DFT results

When Si3C2S2 (space group P42/nmc) is calculated with r²SCAN+D4, the modulus of rigidity (G) is 47 GPa and the modulus of elasticity in tension is 114 GPa.
We ran r2SCAN on Na$_{3}$Be$_{3}$GeAs$_{2}$ (space group P$\bar{6}$2m, no. 189) (spin-orbit: if heavy) and found that its phonon-limited resistivity at 300 K along the most conductive direction (r2SCAN, with any spin-orbit correction) is 45.89 μΩ cm, its maximum-to-minimum directional resistivity ratio from r2SCAN with any spin-orbit coupling correction is 1.36, its ρ$_{ph}$(77 K) from Ziman's formula (r2SCAN, with any SOC correction) is 8.14 μΩ cm, its phonon-limited (1/ρ)(dρ/dT) at T = 300 K is 0.417 % per K, its τ$_{Drude}$ (300 K, r2SCAN, SOC-corrected where applicable) is 8.5 fs and its ħω_p (r2SCAN, incl. any SOC correction) is 3.22 eV.
When Cu$_{2}$In$_{3}$Sn (space group Pn$\bar{3}$m, no. 224) is calculated with r2SCAN, the rms Fermi velocity is 12.08 10⁵ m/s, the plasma energy along the a direction is 7.32 eV, the plasma frequency along the b axis is 7.32 eV and the ħω_p,c is 7.32 eV.
When LiGa$_{6}$Si (space group Imm2, no. 44) is calculated with r²SCAN+rVV10, the modulus of rigidity (G) is 37 GPa and the modulus of elasticity in tension is 91 GPa.
We ran r2SCAN on V3SiC (space group Cmcm) and found that its modulus of rigidity (G) is 125 GPa and its modulus of elasticity in tension is 318 GPa.
When AgScTe$_{2}$ (space group P$\bar{3}$m1, no. 164) is calculated with r²SCAN+rVV10, the mass density is 6.51 g/cc, the signed distance to the hull of all other phases (positive above) is 4 meV/atom and the cohesive energy (E$_{coh}$) is 4.03 eV atom⁻¹.
When In$_{2}$Ga$_{3}$O$_{7}$ (space group R$\bar{3}$m, no. 166) is calculated with r2SCAN, the mass density is 6.19 g/cc, the signed distance to the hull of all other phases (positive above) is 107 meV/atom, the cohesive energy (E$_{coh}$) is 4.61 eV atom⁻¹ and the N(E$_{F}$) is 0.07 per eV per atom.
When Ta2Ir2InSb (space group I-42d) is calculated with r2SCAN, the net magnetic moment μ is 0.00 Bohr magnetons per atom.
We ran PBEsol, with HSE06's band energies on BePtS$_{2}$ (space group P4$_{2}$/mmc, no. 131) (carriers: both) and found that its mobility of electrons along the most favourable axis, calculated with full matrix elements is 970 cm²/Vs, its μ$_{e}$ ⊥ c (tetragonal, trigonal or hexagonal) is 570 cm²/Vs, its c-axis electron mobility (tetragonal, trigonal or hexagonal) is 970 cm²/Vs, its μ(m*$_{DOS}$/m$_{0}$)^(3/2) for electrons is 550 cm²/Vs, its momentum relaxation time τ$_{m}$ of electrons is 130 fs and its absolute value of the Seebeck coefficient S at n = 10¹⁸ cm⁻³ (n-type, same model) is 410 μV/K.
We ran HSE06 on B$_{2}$Te$_{2}$O$_{9}$ (space group P2/c, no. 13) and found that its net magnetic moment μ is 0.00 Bohr magnetons per atom.
When Re$_{7}$Ir (space group P6$_{3}$/mmc, no. 194) is calculated with r2SCAN, the mass density is 21.28 g/cc, the cohesive energy (E$_{coh}$) is 7.58 eV atom⁻¹ and the N(E$_{F}$) is 0.63 per eV per atom.
We ran r2SCAN on Zr$_{2}$Nb$_{3}$MoB$_{12}$ (space group P6/mmm, no. 191) and found that its calculated bandgap energy is 0.00 eV.
When CsZn2SnP3 (space group No. 131) is calculated with r2SCAN, the volume is 24.4 Å³ per atom.
When Sc4TiN5 (space group I4/m) (double counting: following, bands: r2scan, kelvin: 600, wavelength: 633) is calculated with r²SCAN+DMFT at 600 K with no U on the anions, the calculated paramagnetic-state gap in the dynamical mean-field theory calculation of optical properties is 0.0 eV, the DMFT-calculated reflectivity R at λ = 633 nm is 14 %, the absorption coefficient at a wavelength of 633 nm from dynamical mean-field theory is 6.3 per μm, the DMFT optical spectral weight below 0.5 eV relative to band theory is 102 %, the α$_{sol}$ (flat metal surface, DMFT) is 61 % and the DMFT luminous transmittance of a 10 nm thick film is 74 %.
We ran r²SCAN+U on LiCuO$_{2}$ (space group R$\bar{3}$m, no. 166) and found that its largest atom-resolved magnetic moment is 0.98 μB, its volume magnetization μ$_{0M}$ is 0.00 T and its E(lowest non-FM order) − E(FM) is -11 meV per magnetic atom.
When L12 FePd3 (space group Pm-3m) is calculated with r2SCAN, the mass density is 10.83 g/cc, the signed distance to the hull of all other phases (positive above) is 2 meV/atom, the cohesive energy (E$_{coh}$) is 4.40 eV atom⁻¹ and the N(E$_{F}$) is 0.46 per eV per atom.